cubic Cd₃SrSe₄ (space group Pm3̄m) / DFT (PBE) / E_f: -0.8 eV atom⁻¹